| compound | space group | case | functional | remark | result |
|---|---|---|---|---|---|
| PdMg3 | Pm-3m | (111) surface, 12.0 Å film | LDA | doubtful | density of states within about 0.2 eV of the Fermi energy 0.438 states/eV per atom |
| zinc-blende gallium(III) antimonide | F-43m | V_Sb⁰ defect, supercell of 32 atoms | vdW-DF-cx | - | theoretical energy of the lowest unoccupied state relative to the highest occupied state 0.000 eV |
| Hg₃Al₂S₆ | R3 | Mg_Al defect (site 1 of 2), 1 out of 6 | PBE+D3 | - | theoretical maximum gap around the Fermi energy 1.213 eV; theoretical energy of the lowest unoccupied state relative to the highest occupied state 0.000 eV |
| Pt2Si3 | P63/mmc | (0001) surface, 12.1 Å film | rSCAN | - | work function φ 4.44 eV |